DFT results

- Li7AlTa2O10 (space group C2): G0W0 from r2SCAN least direct gap by G0W0 from r2SCAN 6.28 eV, excess of the least direct gap over the band gap by G0W0 from r2SCAN 0.02 eV
- rhombohedral perovskite BiAlO3, start: r²SCAN: G0W0 from r2SCAN least direct gap by G0W0 from r2SCAN 4.41 eV, excess of the least direct gap over the band gap by G0W0 from r2SCAN 0.07 eV